{"formula": "ordered Zn0.75Cd0.25O", "sg": "No. 221", "xc": "DFT (PBE)", "remark": "doubtful: the cell and its end members may not have kept one structure", "energy of mixing from CdO and ZnO in the Fm-3m structure [meV/atom]": 87.67}
{"formula": "AlB2-type HfB2", "xc": "DFT (PBEsol)", "density of states within about 0.2 eV of the Fermi level [states/eV per atom]": 0.100, "Drude plasma energy (mean over directions) [eV]": 4.746, "Drude plasma energy (in the basal plane) [eV]": 4.824, "resistivity times mean free path, ρλ (mean over directions) [10⁻¹⁶ Ω m²]": 21.49, "resistivity times mean free path, ρλ (in the basal plane) [10⁻¹⁶ Ω m²]": 20.82, "resistivity times mean free path, ρλ (along c) [10⁻¹⁶ Ω m²]": 22.95}
{"formula": "TiSiC2", "sg": "No. 160", "case": "biaxially strained by +0.75% in the (0001) plane", "xc": "MACE-MPA-0 (machine-learned potential)", "volume [Å³/atom]": 11.9}
{"formula": "LiPt3", "sg": "No. 221", "case": "keeping the LiAu3 lattice", "xc": "DFT (LDA)", "calculated band gap [eV]": 0.00}